DFT results

Formula, System, Method, Remark, "Substrate deformation energy E_def,sub [eV]", Adsorbate distortion energy [eV], ΔE_int of the deformed adsorbate and slab [eV], Adsorption energy contribution from nonlocal vdW correlation [eV], Zero-point energy change upon adsorption (ΔZPE) [eV], Highest harmonic vibrational frequency of the adsorbate [cm^-1]
NO on the α-cristobalite SiO₂(101) facet with 4.9 Si–CH₃ moieties per nm², "intact molecule, surface coverage 0.61 nm^-2", r2SCAN+rVV10, "at best metastable, as a reacted form is lower in r2SCAN+rVV10", 0.00, 0.00, -0.16, -0.10, 0.02, 1948